{"formula": "SnSi3", "sg": "R3m", "case": "(11-20) surface, 6.0 Å film, hydrogen-capped", "xc": "WC", "calculated band gap [eV]": 1.40}
{"formula": "Ru2GeSi", "case": "(100) film, about 10 Å thick, with Pb for the outermost Ge", "xc": "DFT-PBEsol", "E_vac − E_F [eV]": 4.16}
{"formula": "trigonal ordered MoS0.25Se0.25Te1.5", "sg": "P3m1", "case": "V(Mo)^{×} defect (site 2 of 4), 36-site supercell", "xc": "r2SCAN+rVV10", "remark": "doubtful: the moment doesn't fit the electron count, so bands are partly filled on this k-mesh", "total spin moment m_s of the cell [Bohr magnetons]": 0.507, "maximum site-projected spin moment [Bohr magnetons]": 0.049}
{"formula": "SnGe4Se2Te3", "sg": "Cm", "case": "(010) surface, 6.2 Å film", "xc": "DFT-PBEsol", "CBM depth below vacuum [eV]": 4.31}
{"formula": "rhombohedral Zr3Si3N8", "sg": "R3", "case": "C(N) defect (next to 3 Si), 1 in every 16 substituted", "xc": "DFT-PBEsol", "total spin moment m_s of the cell [Bohr magnetons]": 0.999, "maximum site-projected spin moment [Bohr magnetons]": 0.335}
{"formula": "orthorhombic CoTiSi", "sg": "Pnma", "case": "(001) slab, 13.8 Å slab", "xc": "PET-OMat-S (machine-learned potential)", "surface energy σ [J/m²]": 2.52}
{"formula": "MoGeSi", "sg": "I4mm", "case": "(110) surface, 6.9 Å film", "xc": "SevenNet-l3i5 (machine-learned potential)", "surface energy σ [J/m²]": 1.39}
{"formula": "rock-salt NbC", "xc": "PW91", "density of states N(E) averaged over approximately E_F ± 0.4 eV [states/eV per atom]": 0.371}